Simulation summary

crystal	system	method	remark	electron energy at which the ionization cross section peaks [eV]
gaseous AlMe2Et	name: ethyldimethylaluminium	binary-encounter-Bethe (BEB) theory on G0W0 levels//ωB97X-D3(BJ)	not checked against measurements	67
gaseous Al(nPr)Cl	name: chloro(propyl)aluminium	binary-encounter-Bethe (BEB) theory on G0W0 levels//ωB97X-D3(BJ)	not checked against measurements	66
gaseous As(OH)	name: hydroxoarsenic	binary-encounter-Bethe (BEB) theory on G0W0 levels//ωB97X-D3(BJ)	not checked against measurements	68
gaseous ZnCl2(py)	name: dichloro(pyridine)zinc	binary-encounter-Bethe (BEB) theory on G0W0 levels//ωB97X-D3(BJ)	not checked against measurements	78
gaseous SiCl3(OMe)	name: trichloro(methoxy)silane	binary-encounter-Bethe (BEB) theory on G0W0 levels//ωB97X-D3(BJ)	not checked against measurements	74
gaseous AsH(NEtMe)2	name: bis(ethylmethylamino)arsine	binary-encounter-Bethe (BEB) theory on G0W0 levels//ωB97X-D3(BJ)	not checked against measurements	71
gaseous SnH(NMe2)2	name: bis(dimethylamido)hydridotin	binary-encounter-Bethe (BEB) theory on G0W0 levels//ωB97X-D3(BJ)	not checked against measurements	68
gaseous Mg(SH)	name: (sulfanyl)magnesium	binary-encounter-Bethe (BEB) theory on G0W0 levels//ωB97X-D3(BJ)	not checked against measurements	48
gaseous BH2(NHtBu)	name: (tert-butylamino)borane	binary-encounter-Bethe (BEB) theory on G0W0 levels//ωB97X-D3(BJ)	not checked against measurements	74
gaseous InCl(OMe)	name: chloro(methoxo)indium	binary-encounter-Bethe (BEB) theory on G0W0 levels//ωB97X-D3(BJ)	not checked against measurements	76
gaseous ZnCl2(PMe3)	name: dichloro(trimethylphosphine)zinc	binary-encounter-Bethe (BEB) theory on G0W0 levels//ωB97X-D3(BJ)	not checked against measurements	72
gaseous BH2(NiPr2)	name: (diisopropylamino)borane	binary-encounter-Bethe (BEB) theory on G0W0 levels//ωB97X-D3(BJ)	not checked against measurements	73
gaseous SiMe3(CH2Ph)	name: (benzyl)trimethylsilane	binary-encounter-Bethe (BEB) theory on G0W0 levels//ωB97X-D3(BJ)	not checked against measurements	70
gaseous SbH2F	name: fluorodihydridoantimony	binary-encounter-Bethe (BEB) theory on G0W0 levels//ωB97X-D3(BJ)	not checked against measurements	74
gaseous As(OEt)3	name: triethoxyarsine	binary-encounter-Bethe (BEB) theory on G0W0 levels//ωB97X-D3(BJ)	not checked against measurements	78
gaseous SeHEt	name: ethylhydridoselenium	binary-encounter-Bethe (BEB) theory on G0W0 levels//ωB97X-D3(BJ)	not checked against measurements	64
gaseous GaCl3(NH3)	name: amminetrichlorogallium	binary-encounter-Bethe (BEB) theory on G0W0 levels//ωB97X-D3(BJ)	not checked against measurements	72
gaseous Si(SiH3)Cl2	name: dichloro(silyl)silicon	binary-encounter-Bethe (BEB) theory on G0W0 levels//ωB97X-D3(BJ)	not checked against measurements	62
gaseous BH(OH2)	name: aquahydridoboron	binary-encounter-Bethe (BEB) theory on G0W0 levels//ωB97X-D3(BJ)	not checked against measurements; a structure keeps a stray imaginary mode	62
gaseous GeHI	name: iodogermylene	binary-encounter-Bethe (BEB) theory on G0W0 levels//ωB97X-D3(BJ)	not checked against measurements	50
gaseous GaMe2(NEtMe)	name: (ethylmethylamido)dimethylgallium	binary-encounter-Bethe (BEB) theory on G0W0 levels//ωB97X-D3(BJ)	not checked against measurements	74
gaseous SiH3(tBu)	name: (tert-butyl)silane	binary-encounter-Bethe (BEB) theory on G0W0 levels//ωB97X-D3(BJ)	not checked against measurements	69
gaseous CCl2Br	name: bromodichloromethyl radical	binary-encounter-Bethe (BEB) theory on G0W0 levels//ωB97X-D3(BJ)	not checked against measurements	68
gaseous MgF(NH2)	name: amidofluoromagnesium	binary-encounter-Bethe (BEB) theory on G0W0 levels//ωB97X-D3(BJ)	not checked against measurements	80